{"compound": "trigonal MgLaPd₂Ge₂ (101̄0)", "space_group": "P3̄m1", "system": "15.0 Å film", "method": "HSE06", "remark": "doubtful: it includes the strain energy of another functional's geometry", "E_surf [J m-2]": 1.41}
{"compound": "rhombohedral Mn₂FePd₃Ni₃", "space_group": "R32", "method": "MACE-MPA-0 (machine-learned potential)", "remark": "not the ground state", "isotropic shear modulus μ (Hill approximation) [GPa]": 56.63, "polycrystalline Young's modulus (Hill) [GPa]": 150.1, "highest zone-center phonon frequency of the computed cell [cm^-1]": 251.0, "mixing enthalpy with respect to P6̄m2 FePdNi and P6̄m2 MnPdNi [meV atom⁻¹]": 5.515, "ν_H": 0.325, "polycrystalline longitudinal sound velocity [km s⁻¹]": 4.918}